Simulation summary

harmonic transition-state theory on r2SCAN+rVV10//rev-vdW-DF2 gives the reaction AlH3(N(CH3)3)* → AlH2(N(CH3)3)* + H* on Al-terminated Al3Ti(110) precovered with 10.0 Cl per nm² (A = 1.4 nm²) (remark: the same calculation in rev-vdW-DF2 missed its lab check on clean surfaces' barriers; the surface itself rearranges; an adsorbed state may be short-lived; it may split as it lands; the layer has a lower arrangement that the search missed; the layer rearranges into a higher form than its reference, and a lower one may exist; may include a further rebuilding of the surface; no saddle, and the path may rise further; may be too fast, as any rise to the separated fragments isn't counted) a log10 of the forward rate constant in s⁻¹ (200 °C) of 4.3, a log10 of the forward rate constant in s⁻¹ (300 °C) of 5.8 and a log10 of the forward rate constant in s⁻¹ (400 °C) of 6.9.
DFT-HSE06 predicts that interstitial Mo in HfSiO4 (I41/amd) (in the lowest form on its migration path) (remark: not checked against measurements) has a relaxation volume (charge +2, Fermi level at the valence band top) of 12.4 Å³ and a relaxation volume (charge +2, Fermi level at the conduction band bottom) of 20.3 Å³.
HSE06 on r2SCAN+rVV10 geometries predicts that a free-standing (112) film of 8 cation layers cut from tetragonal (P42/nmc) ZrO2 (indexed on a 3.6 × 3.6 × 5.2 Å cell, with 1 × (O replaced by 2 F) on each face per 37 Å² cell) (remark: not checked against measurements; the bare film is only metastable; it may have no barrier to the lower form; only metastable) has an energy change from the bare film (per O replaced by 2 F, taking up HF and giving off H2O, negative if favorable) of -3.028 eV and a change in ionisation energy from the bare film (from the bulk band edge, mean of both faces) of 1.81 eV.
rev-vdW-DF2 gives HI on the Si-terminated tetragonal WSi2(112) surface at an initial O coverage of 14.5 atoms/nm² (A = 1.24 nm²) (remark: the surface itself rearranges; the layer has a lower arrangement that the search missed; may include a further rebuilding of the surface) a net Bader charge on the adsorbate of 0.16 e, a work function change on adsorption of -0.56 eV and a highest harmonic wavenumber of the adsorbate of 2166 cm-1.
r2SCAN on HSE06 geometries gives a Pb dopant on a Mg site in rock-salt magnesium oxide (charge +1, spin 1/2, about Oh symmetry, nucleus: O with 5 Mg at 2.02 to 2.16 Å and 1 Pb at 2.24 Å, 2.24 Å from the atom with the most spin, mean of 6 alike) a quadrupole coupling eQVzz/h of ¹⁷O of -1.65 MHz and a net spin on the atom (in its Voronoi cell) of 0.109 electrons.
r2SCAN ΔSCF on HSE06 geometries gives a Si atom (bonded to 1 N at 1.78 Å and 3 Si at 2.36 to 2.55 Å; 2.5 Å from the defect's centre; 1.5 Å into the Si from the interface) at a Si vacancy (charge -1; spin moment 1 μB; 3.8 Å into the Si from the interface) in a stack of Si3N4 on (001) silicon (remark: atoms' shifts narrowly missed their lab check; one small model of the interface; the mean of any spin-split line; atoms move off their sites; the frozen core made Si's shifts 12% too large in test molecules) a core-level Si 2p binding-energy shift (relative to the same atom without the defect) of 0.53 eV.
DFT-r2SCAN predicts that an In atom (bonded to 6 O; to 5 O without the defect; 3.91 Å from the defect) at an O vacancy holding one H (charge -1; as H on metal; the missing O was bonded to 2 In and 1 Ga; nearest metals Ga at 1.6 Å, In at 1.6 Å, In at 2.8 Å, Ga at 3.2 Å and Zn at 3.5 Å) in amorphous In-Ga-Zn-O (In:Ga:Zn = 2:1:2) (remark: such values missed their lab check, which had only other elements; a learned potential made the glass; it may ionize in a larger cell; metals trap two of the electrons, and in HSE06 such forms are almost never as stable as charge +1) has a quadrupole coupling C_Q of ¹¹⁵In of 182 MHz and a field-gradient asymmetry η of 0.86.
r2SCAN on HSE06 geometries gives Cu on Zn's site next to N on O's site in wurtzite ZnO (P63mc) (charge -1, spin 1/2, about C3v symmetry, nucleus: O with 3 Zn at 1.95 Å and 1 Cu at 2.04 Å, 2.04 Å from the atom with the most spin, mean of 3 alike) a quadrupole coupling eQVzz/h of ¹⁷O of 0.85 MHz and a net spin on the atom (in its Voronoi cell) of 0.032 electrons.
DFT-HSE06 gives V_Al near the interface of coherently strained Al0.25Ga0.75N on GaN(0001) (distance 1.6 Å into the Al0.25Ga0.75N from interface 1, Ga-face GaN(0001) against Al0.25Ga0.75N, site coordinated by 4 N) (remark: one site in one model) a net spin moment (charge state -1) of 2 μB, a shortest distance across the vacancy, N-N (charge state -1) of 3.45 Å and a largest Hirshfeld spin of one atom, on N (charge state -1) of 0.74 μB.
BEEF-vdW + harmonic transition-state theory on rescaled rev-vdW-DF2 geometries and vibrations predicts that inward diffusion of H at the Rh(100) surface (the most weakly bound atom of an adsorbed layer of 15.5 H atoms/nm² (9 per cell), with the others left on the surface, from its most stable site up to 2.15 Å deep to that 2.15 to 4.3 Å deep, no tunneling) (remark: not checked against measurements) has a log10 of the rate constant in s⁻¹ (200 °C) of 8.2, a log10 of the rate constant in s⁻¹ (300 °C) of 9.0 and a log10 of the rate constant in s⁻¹ (400 °C) of 9.5.
DFT-r2SCAN gives Fe-substituted wurtzite AlN (8.33% cation-site substitution) (stress-free, Al44Fe4N48 SQS supercell, one configuration) (remark: not checked against measurements) a lattice constant a of 3.118 Å and a lattice constant c of 4.996 Å.
ωB97M-V//ωB97X-D3(BJ) gives the gas-phase dissociative ionization e⁻ + Ni(OH)(dmamp) → Ni(dmamp)⁺ + OH + 2 e⁻ (dmamp: 1-dimethylamino-2-methyl-2-propoxo) (remark: not checked against measurements) a thermochemical threshold energy at 0 K of 10.51 eV.
optB88-vdW//rev-vdW-DF2 gives the reaction AlH3(N(CH3)3)* → AlH3* + N(CH3)3* on Al-terminated RuAl(100) precovered with 1.9 PF3 per nm² (1.07 nm² cell) (remark: the same calculation in rev-vdW-DF2 missed its lab check on clean surfaces' barriers; only an estimate, as no saddle converged; a reactant or product has no intact minimum) an energy of the transition state relative to the gas-phase reactant of -1.24 eV and an energy of the transition state less that on the clean surface, both relative to the gas of 0.09 eV.
r2SCAN ΔSCF on r2SCAN+rVV10 geometries predicts that an F atom (in C4F3; bonded to C; F-C 1.33 Å) of reacted hexafluorobutadiene (split into 3 × F (on La) and C4F3 (on La and O)) on clean hexagonal La2O3(0001) (adsorption density 0.83 nm⁻²) (remark: not checked against measurements; other products may be lower; a little less sure, as it converged slowly) has a core-level F 1s binding-energy shift (relative to F bonded to C in gaseous C4F6, F-C 1.31 Å) of -2.09 eV and a final-state (screening) part of the F 1s shift (relative to F bonded to C in gaseous C4F6, F-C 1.31 Å) of -1.38 eV.
harmonic transition-state theory on rev-vdW-DF2 gives the reaction SiH3Br* → SiH2Br* + H* on Si-terminated ZrSi2(021) (axes c < a < b) (remark: this method missed its lab check on barriers) a log10 of the forward rate constant in s⁻¹ (200 °C) of 10.8, a log10 of the forward rate constant in s⁻¹ (300 °C) of 11.1, a log10 of the forward rate constant in s⁻¹ (400 °C) of 11.3, a log10 of the backward rate constant in s⁻¹ (300 °C, per site at unit coverages) of 0.7 and a log10 of the reaction probability per collision from the gas (300 °C) of -0.7.
PBE0-D3(BJ)/SMD//B3LYP-D4 predicts that the aqueous cleavage of the Si-Si bond of SiH(SiH3)2-SiH3 (a cluster model of silicon) by HF2⁻ (6 further explicit waters, etchant at 1 mol/L, associative path) (remark: this method missed its lab check; no saddle was found, so a constrained structure stands in for it) has a Gibbs energy of the second transition state relative to the separated reactants (Si-Si breaks, 25 °C) of 139.5 kJ/mol.
r2SCAN+rVV10//rev-vdW-DF2 predicts that NO on the cymene-covered Ru(0001) surface (0.6 cymene nm⁻²) (1.59 nm² cell, cymene: p-cymene) (remark: the same calculation in rev-vdW-DF2 missed its lab check on clean surfaces) has an adsorption energy (negative if bound) of -3.01 eV.
r2SCAN on HSE06 geometries gives a pair made of a P dopant on a Si site and a Mg dopant on a Si site in β-silicon nitride (charge 0, spin 1/2, about C1 symmetry, nucleus: N with 3 Si at 1.73 to 1.75 Å, 2.75 Å from the atom with the most spin) a quadrupole coupling eQVzz/h of ¹⁴N of -2.21 MHz and a net spin on the atom (in its Voronoi cell) of 0.031 electrons.
B3LYP-D4/C-PCM gives the breaking of the Ti-O bond in a cluster model of TiO2, TiF3-OTi(OH)3, on reaction with F⁻ in the aqueous phase (3 extra explicit H2O, [etchant] = 1 M, incoming ligand coordinates to the metal first) (remark: this method missed its lab check; the metal has fewer neighbors than in many solids, so may react far more easily than its film; the metal may hold too few waters; ωB97M-V's barriers on metals are below measured ones; forms with a further bridge, which can be much lower, were left out) a Gibbs energy rise at 25 °C (between the two points that set ωB97M-V's barrier) of 34.6 kJ/mol.
r2SCAN+rVV10 gives a short-circuited RuAl(110)/HfO2(001)/RuAl(110) capacitor with a ferroelectric Pca2_1 film (8 cation planes thick, CsCl-type RuAl strained to fit the film, abrupt single-domain model, polarization counted from cubic fluorite, polarized from bottom to top, with one O moved from the film's outermost layer into the electrode at the top interface, one per 79 Å², neutral cell, planes counted from the interface that the polarization points away from) (remark: not checked against measurements) a density of states at the Fermi level in cation plane 1 of 0.066 per eV per cation, a density of states at the Fermi level in cation plane 2 of 0.0032 per eV per cation, a density of states at the Fermi level in cation plane 3 of 0.00023 per eV per cation, a density of states at the Fermi level in cation plane 4 of 1.9e-05 per eV per cation, a density of states at the Fermi level in cation plane 5 of 3.2e-05 per eV per cation and a density of states at the Fermi level in cation plane 6 of 0.00041 per eV per cation.
DFT-PBEsol gives a single Os adatom on the Al(111) surface (remark: the same calculation in r2SCAN+rVV10 missed its lab check on barriers; it's partly embedded in the top layer) a hopping diffusion barrier in the easiest direction of 0.511 eV and a barrier for exchange with a surface atom of 0.033 eV.
PBEsol ΔSCF on r2SCAN+rVV10 geometries predicts that a surface O atom (bonded to 2 H and Hf; donating an H bond to Cl; 0.2 Å above the adsorbate-free surface's top heavy atom) beside reacted HCl (split into Cl (on Hf) and H (on O)) on hydroxylated monoclinic HfO2(-111), with 2.3 terminal OH, 2.3 bridging OH and 2.3 H2O per nm² (coverage 0.76 per nm²) (remark: its lab check passed, but had no case like this; other products may be lower) has a core-level O 1s binding energy (from the vacuum level of the adsorbate-free surface, calibrated to one measured line) of 538.44 eV and a core-level O 1s binding-energy shift (relative to the substrate's own line) of 3.56 eV.
transition-state theory with Eckart tunneling on PBE0-D3(BJ)//ωB97X-D3(BJ) gives the gas-phase protolysis WH2Cp2 + (CH3)3CNH2 → WH((CH3)3CNH)Cp2 + H2 (remark: the same calculation in ωB97M-V missed its lab check on rates) a log10 of the rate constant in cm³ molecule⁻¹ s⁻¹ (100 °C, high-pressure limit) of -52.5, a log10 of the rate constant in cm³ molecule⁻¹ s⁻¹ (200 °C, high-pressure limit) of -44.7, a log10 of the rate constant in cm³ molecule⁻¹ s⁻¹ (300 °C, high-pressure limit) of -39.5 and a log10 of the rate constant in cm³ molecule⁻¹ s⁻¹ (400 °C, high-pressure limit) of -35.9.
DD-PBE0 on HSE06 geometries gives a pair made of a Zr dopant on a Si site and a Sn dopant on a Si site in alpha-quartz silica (charge +1, spin 1/2, about C1 symmetry, nucleus: Si with 4 O at 1.60 to 1.61 Å, 3.38 Å from the atom with the most spin) a net spin on the atom (in its Voronoi cell) of 0.000 electrons.